Formula	System	Theory	Remark	Result
amorphous SiO2 with 4.1 OH per nm², carrying the product of O-H* + Mo(MeCp)(CO)2(NO) → O-Mo(CO)2(NO)* + MeCpH	reaction Mo(CO)2(NO)* + H2 → Mo(CO)(NO)(H2)* + CO, 1.45 nm² cell	ωB97M-V//r²SCAN+rVV10	not checked against measurements; one patch of a glass that a learned potential made; the slab has a lower form	reaction energy (from the separated reactants to the adsorbed products) 0.74 eV; reaction energy (from the separated reactants to the separated products) 1.03 eV; desorption energy of the gaseous product 0.29 eV
clean Mo(110)	reaction MoF6 → MoF6* (between the inhibitors) at a full inhibitor layer of butanal (bound by butanal → C4H7O* + ½ H2; 5.9 per nm²), less one molecule per cell,, 1.54 nm² cell	optB88-vdW//r²SCAN+rVV10	not checked against measurements; the top may be a constrained point on the way into the layer	transition-state energy (relative to the separated reactants) -0.99 eV
TiN(111) ending in a complete oxygen layer at the would-be nitrogen sites, with every third O atom bonded to H	reaction CoCp(CO)2 → Co(C5H5)(CO)* + CO (CoCp(CO)2 = dicarbonyl(cyclopentadienyl)cobalt), 0.93 nm² cell, gas at 10 Pa	transition-state theory on rev-vdW-DF2//r²SCAN+rVV10	this method missed its lab check on sticking probabilities; a lower path may exist; a structure isn't fully relaxed; with estimated vibrations	log10 of the net rate per site in s⁻¹, ignoring competing reactions (150 °C) -14.1; log10 of the net rate per site in s⁻¹, ignoring competing reactions (250 °C) -11.6; log10 of the net rate per site in s⁻¹, ignoring competing reactions (350 °C) -9.8; log10 of the net rate per site in s⁻¹, ignoring competing reactions (450 °C) -8.5
bare Cu(111)	H2O adsorbed on a full inhibitor layer of 1-hexyne (bound by BuCCH → C6H9* + ½ H2; 6.1 per nm²), 1.48 nm² cell	r²SCAN+rVV10	includes a rearrangement of the surface	shortest distance from the molecule's H to the surface's C 2.15 Å; net Bader charge of the adsorbed molecule -0.05 e
bare NiAl(110)	reaction [C6H6N]* + Ru(EtCp)2 → EtCp* + [C6H6N]Ru(EtCp) (Ru(EtCp)2 = bis(ethylcyclopentadienyl)ruthenium) at a full inhibitor layer of aniline (bound by aniline → C6H6N* + ½ H2; 4.3 per nm²), less one molecule per cell,, 0.92 nm² cell, gas at 10 Pa	transition-state theory on optB88-vdW//r²SCAN+rVV10	not checked against measurements; a higher saddle may lie on the way; a lower path may exist; crowded by its periodic images; from a constrained structure, not a true saddle; with estimated vibrations	log10 of the net rate per site in s⁻¹, ignoring competing reactions (150 °C) -36.6; log10 of the net rate per site in s⁻¹, ignoring competing reactions (250 °C) -29.7; log10 of the net rate per site in s⁻¹, ignoring competing reactions (350 °C) -25.0
clean W(110)	MoF6 adsorbed on a full inhibitor layer of butanethiol (bound by BuSH → C4H9S* + ½ H2; 6.1 per nm²), less one molecule per cell,, 1.48 nm² cell, gas at 10 Pa	transition-state theory on rev-vdW-DF2//r²SCAN+rVV10	not checked against measurements; the inhibitors move aside, over an unknown barrier; the reference layer relaxed to a lower form; with estimated vibrations	log10 of the equilibrium fractional coverage by the intact molecule, ignoring reactions (400 °C) 0.0
(2×2) oxygen-covered Ru(0001) surface (¼ ML in threefold hcp sites)	reaction Hf(NMe2)4 → C8H23HfN4* + H* (by C-H scission, on the surface's metal atoms; Hf(NMe2)4 = tetrakis(dimethylamido)hafnium) at a full inhibitor layer of aniline (bound by aniline → C6H6N* + ½ H2; 4.0 per nm²), less one molecule per cell,, 1.76 nm² cell	r²SCAN+rVV10	-	reacting C-H distance at the transition state 1.82 Å; reacting H-Ru distance at the transition state 1.76 Å; reacting C-Ru distance at the transition state 2.74 Å
H/Si(110) (1 H on each first-layer Si)	reaction Si-H* + Hf(NEtMe)4 → Si-Hf(NEtMe)3* + HNEtMe (Hf(NEtMe)4 = tetrakis(ethylmethylamido)hafnium), 1.25 nm² cell, gas at 10 Pa	transition-state theory on r²SCAN+rVV10	this method missed its lab check on sticking probabilities; a higher saddle may lie on the way; crowded by its periodic images	log10 of the net rate per site in s⁻¹, ignoring competing reactions (150 °C) -3.7; log10 of the net rate per site in s⁻¹, ignoring competing reactions (250 °C) -3.6; log10 of the net rate per site in s⁻¹, ignoring competing reactions (350 °C) -3.4; log10 of the net rate per site in s⁻¹, ignoring competing reactions (450 °C) -3.3